{"compound": "Hf2SnS5Se", "space_group": "Cm", "system": "freestanding sheet, 2 layers", "method": "mTASK", "conduction band minimum below the vacuum level [eV]": 5.1}
{"compound": "Ti2GeO6", "space_group": "P42/mnm", "system": "(001) surface, 8.8 Å film", "method": "r2SCAN+D3(BJ)-ATM", "conduction band minimum below the vacuum level [eV]": 4.7}
{"compound": "gallium tantalate (001) surface", "space_group": "C2/m", "system": "19.1 Å film", "method": "SOGGA", "conduction band minimum below the vacuum level [eV]": 3.3}
{"compound": "NaYTl2Cl6 (11-20) surface", "space_group": "R-3", "system": "11.3 Å film", "method": "LAK", "conduction band minimum below the vacuum level [eV]": 3.1}
{"compound": "MgZn3SSe3 (11-20) surface", "space_group": "P3m1", "system": "7.9 Å film", "method": "HSEsol", "conduction band minimum below the vacuum level [eV]": 3.4}
{"compound": "BaSrPBr", "space_group": "R3m", "system": "(11-20) surface, 6.8 Å film", "method": "HSE06", "conduction band minimum below the vacuum level [eV]": 2.1}
{"compound": "FePSe", "space_group": "P21/c", "system": "(001) surface, 10.6 Å film", "method": "r²SCAN", "conduction band minimum below the vacuum level [eV]": 5.1}
{"compound": "Pb2Ti3O8 (110) surface", "space_group": "C2/m", "system": "16.0 Å film", "method": "HSE06", "conduction band minimum below the vacuum level [eV]": 2.5}